First-principles data

Formula	System	Functional	Remark	Result
non-crystalline In–Ga–Zn oxide with [In]:[Ga]:[Zn] = 2:3:1	Ga atom (bonded to 5 O; 3.34 Å from the defect) at interstitial H (charge -1; as a hydroxyl; nearest metals Zn at 2.2 Å, In at 2.4 Å, In at 2.6 Å, In at 2.8 Å and Ga at 3.3 Å)	r2SCAN meta-GGA	such values missed their lab check; a learned potential made the glass; metals trap two of the electrons, and in HSE06 such forms are almost never as stable as charge +1	NQCC C_Q for Ga-71 -16.9 MHz; quadrupolar asymmetry 0.88
non-crystalline In–Ga–Zn oxide with [In]:[Ga]:[Zn] = 1:4:1	Ga atom (bonded to 4 O at 1.82 to 1.87 Å) (the higher in coupling of 2 such), non-defective cell, melt-quench realization 8	HSE06 on r2SCAN geometries	such values missed their lab check; a learned potential made the glass	NQCC C_Q for Ga-71 13.9 MHz
amorphous In-Ga oxide (In:Ga = 1:1)	Ga atom (neighbours O at 1.81, 1.89 and 1.91 Å; H at 1.61 Å; nearest metal In at 2.97 Å; 1.61 Å from the defect) at an O vacancy holding one H (charge -1; as H on metal; the missing O was bonded to 3 In and 1 Ga; nearest metals Ga at 1.9 Å, In at 2.4 Å, In at 2.6 Å, In at 2.7 Å and In at 3.1 Å)	HSE06 on r2SCAN geometries	such values missed their lab check; a learned potential made the glass; it may ionize in a larger cell; metals trap two of the electrons, and in HSE06 such forms are almost never as stable as charge +1; includes a lasting rearrangement of the glass	NQCC C_Q for Ga-71 31.6 MHz; quadrupolar asymmetry 0.74
amorphous Ga-Zn mixed oxide with a molar Ga-to-Zn ratio of 5:1	Ga atom (bonded to 5 O; 3.93 Å from the defect) at an O vacancy (charge 0; the missing O was bonded to 3 Ga; nearest metals Ga at 1.5 Å, Ga at 1.7 Å, Ga at 2.4 Å, Ga at 3.1 Å and Ga at 3.4 Å)	LAK on r2SCAN geometries	such values missed their lab check; a learned potential made the glass	NQCC C_Q for Ga-71 -27.8 MHz
amorphous In-Ga mixed oxide with a molar In-to-Ga ratio of 1:2	Ga atom (bonded to 4 O at 1.79 to 1.87 Å), non-defective cell, melt-quench realization 4	HSE06 on r2SCAN geometries	such values missed their lab check; a learned potential made the glass	NQCC C_Q for Ga-71 -19.7 MHz
Ga2O3 (amorphous)	Ga atom (with a share of the trapped electrons; neighbours O at 1.91, 1.95 and 1.97 Å; nearest metal Ga at 2.50 Å; 1.67 Å from the defect) at an O vacancy holding one H (charge -1; as H on metal; the missing O was bonded to 3 Ga; nearest metals Ga at 1.7 Å, Ga at 1.9 Å, Ga at 2.1 Å, Ga at 3.1 Å and Ga at 3.3 Å)	HSE06 on r2SCAN geometries	such values missed their lab check; a learned potential made the glass; metals trap two of the electrons; includes a lasting rearrangement of the glass	NQCC C_Q for Ga-71 -27.8 MHz; quadrupolar asymmetry 0.56
amorphous In-Ga mixed oxide with a molar In-to-Ga ratio of 1:5	Ga atom (bonded to 4 O; 3.67 Å from the defect) at an O vacancy (charge +2; the missing O was bonded to 3 Ga; nearest metals Ga at 1.9 Å, Ga at 1.9 Å, Ga at 2.0 Å, Ga at 3.5 Å and Ga at 3.6 Å)	r2SCAN meta-GGA	such values missed their lab check; a learned potential made the glass	NQCC C_Q for Ga-71 12.8 MHz; quadrupolar asymmetry 0.32
amorphous Ga-Zn mixed oxide with a molar Ga-to-Zn ratio of 2:1	Ga atom (bonded to 4 O and 1 H; to 4 O without the defect; 1.99 Å from the defect) at an O vacancy holding one H (charge +1; as H on metal; the missing O was bonded to 2 Ga and 1 Zn; nearest metals Ga at 1.6 Å, Zn at 2.4 Å, Ga at 2.4 Å, Ga at 3.1 Å and Ga at 3.1 Å)	HSE06 on r2SCAN geometries	such values missed their lab check; a learned potential made the glass	NQCC C_Q for Ga-71 29.0 MHz